reactant complex of the gas-phase reaction HfCp2Cl2 + Si(OH)(NH2)3 → Hf(OSi(NH2)3)CpCl2 + CpH, singlet; second reactant: a molecular model of a silanol on nitride; surface modeled: silicon nitride
functional: PW6B95-D3(BJ)//ωB97X-D3(BJ)
remark: not checked against measurements
enthalpy at 298 K with respect to the infinitely separated reactants: -45.6 kJ mol⁻¹

dissociative electron ionisation of an isolated CoF2(OH) molecule into CoF(OH)⁺, atomic fluorine and 2 outgoing electrons
functional: r2SCAN-D4//ωB97X-D3(BJ)
remark: not checked against measurements
thermochemical threshold at 0 K: 13.33 eV

Si (space group No. 227), Cu_i at the Lomer dislocation, Burgers vector 1/2⟨110⟩, line along ⟨110⟩, glide plane (001), core structure: 5/7 ring, one defect per 15.4 Å of line
functional: DFT (r2SCAN)
remark: the crystal between the cell's cores is strongly sheared
nearest-neighbour distance of Cu in the bulk, charge state +1: 2.42 Å
q_Löwdin(Cu), bulk, defect charge +1: 0.88 e

bare (111) face of copper, reaction Hf(NMe2)4 → Hf(NMe2)3* + NMe2* (Hf(NMe2)4 = tetrakis(dimethylamido)hafnium) at a full inhibitor layer of hexafluoroacetylacetone (enol) (bound by Hhfac → C5HO2F6* + ½ H2; 2.7 per nm²), surface cell area 1.48 nm²
functional: rev-vdW-DF2//r2SCAN+rVV10
remark: not checked against measurements; from a constrained structure, not a true saddle; the inhibitors move aside, over an unknown barrier
apparent barrier (transition state vs. separated reactants): 1.64 eV
activation barrier relative to the adsorbed state: 2.14 eV

formation of SiCl3 and CHF3 from SiHCl3 and CF3 via gas-phase abstraction
functional: ωB97X-D3(BJ)
R_Si–H (reacting bond in reactant 1): 1.47 Å
Mayer bond order of the first reactant's reacting silicon–hydrogen bond: 0.94
Hirshfeld charge q_Si in reactant 1: 0.35 e

SiO2(101) (α-cristobalite, single SiOH: 4.9 nm⁻²), C atom (in C7H13N2Zr; bonded to H, 2 C and Zr; one of 5 alike) of the adsorbed product of the step O-Zr(C5H5)(NMe2)2* + NH3 → O-Zr(C5H5)(NH2)(NMe2)* + HNMe2 (earlier: ZrCp(NMe2)3 binds at O-H and loses NMe2 as HNMe2), coverage = 0.61/nm2
functional: HSE06 ΔSCF on r2SCAN+rVV10 geometries
remark: its lab check passed, but had no case like this; the product may have lower forms
BE(C 1s) relative to E_vac of the surface prior to adsorption (single-line experimental calibration): 290.34 eV

prereaction complex for the ligand exchange MoF5(g) + SiH2Cl2(g) → MoClF4(g) + SiH2ClF(g), S = 1/2
functional: ωB97X-D3(BJ)
Mo–F separation for the bond that undergoes scission in the reaction: 1.90 Å
Mayer bond order of the Mo–F bond broken in the reaction: 0.78
Si–Cl separation for the bond that undergoes scission in the reaction: 2.11 Å
Mayer bond order of the Si–Cl bond broken in the reaction: 0.91
distance between the Mo and Cl atoms that become bonded in the reaction: 2.65 Å
Mayer bond order for the molybdenum–chlorine bond established in the course of the reaction: 0.43

non-crystalline In-Ga oxide of metal composition In:Ga = 3:1, O atom (bonded to 3 In; 2.93 Å from the defect) at an O vacancy holding one H (charge +1; as H on metal; the missing O was bonded to 4 In; nearest metals In at 2.1 Å, In at 2.2 Å, In at 2.3 Å, In at 3.0 Å and Ga at 3.3 Å)
functional: DFT (r2SCAN)
remark: not checked against measurements; a learned potential made the glass; without the cell's charged background, about 0.2 eV higher per unit of positive charge; with the core hole its sign may differ
O 1s XPS binding energy shift (initial-state approximation) referenced to the mean of all O sites in the defect-free film: -0.15 eV
initial-state chemical shift of the O 1s XPS binding energy from the same atom's defect-free value: 0.15 eV

reaction Ru(acac)* → Ru* + acac* on Ru(10-15), acac: acetylacetonate
functional: harmonic transition-state theory on optB88-vdW//rev-vdW-DF2
remark: the same calculation in rev-vdW-DF2 missed its lab check on barriers
log10(k1/s⁻¹), forward step, T = 200 °C: 7.0
log10(k1/s⁻¹), forward step, T = 300 °C: 8.0
log10(k1/s⁻¹), forward step, T = 400 °C: 8.6
lg(k_rev/s⁻¹) at 300 °C, site-normalised, unit coverages: 7.1

gaseous aluminium tribromide (AlBr3), Br atom (bonded to Al; one of 3 alike), isolated molecular species
functional: r2SCAN on r2SCAN+rVV10 geometries
Bader atomic charge q(Br) in the electronic ground state: -0.75 e
Q_Bader of Br (final state, incl. core-hole charge): 0.06 e

Ta (space group No. 229), freestanding (110) thin film (t = 2.34 nm), thickness 10 ML, temperature 300 K, current direction [1-1-1]
functional: PBEsol on rescaled r2SCAN geometries
remark: not checked against measurements
ballistic conductance per width G/W at -0.2 eV relative to the Fermi level: 47.0 G₀/nm
ballistic conductance per width G/W at -0.1 eV relative to the Fermi level: 45.6 G₀/nm
ballistic conductance per width G/W at +0.1 eV relative to the Fermi level: 40.2 G₀/nm
ballistic conductance per width G/W at +0.2 eV relative to the Fermi level: 38.7 G₀/nm

Be-substituted rocksalt MgO (4 Be_Mg per 16-f.u. cell), one quasi-random cell, (111) film clamped to the lattice of TiN, space group P1, pseudocubic axes a ≤ b ≤ c
functional: DFT-PBEsol
remark: not checked against measurements; for one orientation of the dopants; includes local shifts around the defects
average polar shift of Mg in the a direction: 0.048 Å
b component of the average Mg polar displacement: 0.053 Å
mean Mg polar displacement along the c axis: 0.075 Å
P_ion (formal charges): 51.6 μC/cm2

t-ZrO2 (space group P42/nmc) co-doped with 6.25% Y and 6.25% Gd on cation sites plus 3.12% compensating V_O per O site, σ = 0, single SQS configuration, Zr28Y2Gd2O62
functional: HSE06 on r2SCAN+rVV10 geometries
remark: not checked against measurements; a more distorted form of the stress-free polar phase is lower; 4f levels left out
highest occupied level relative to that of the polar Pca2_1 phase, aligned at the anions: -0.03 eV
conduction-band-minimum shift from the polar Pca21 phase's value, anion-aligned: 0.55 eV

ordered Ge0.25Si0.75 (space group No. 115), substitutional rhenium impurity at the silicon site, ordered alloy, 1c site with 4 Si nearest neighbors at an average distance of 2.36 Å
functional: DD-RSH-CAM
remark: spin-orbit coupling matters here, and is left out; less sure for a partly filled d or f shell; this method missed its lab check
transition level ε(0/-) measured from the VBM: 0.30 eV
transition level ε(0/-) measured down from the CBM: 0.59 eV

reaction CFI2(g) → CI2(g) + F(g)
functional: CCSD(T)//ωB97X-D3(BJ)
remark: not checked against measurements
bond dissociation energy at 0 K: 4.17 eV

C11b MoSi2(110) / 4 atomic planes of bcc Mo(110) / C11b MoSi2(110) junction, bottom-to-top order, 4:10:4 commensurate interface supercell (surface cells per layer), max. strain 0.9%, layer-to-layer twist of close-packed rows 4°, then 4°
functional: DFT (r2SCAN)
remark: an idealized interface
interlayer spacing (between the Mo and the upper MoSi2): 2.31 Å
d_min(Mo–Si) across the Mo/upper MoSi2 interface: 2.59 Å
shortest Mo-Mo distance (between the Mo and the upper MoSi2): 2.73 Å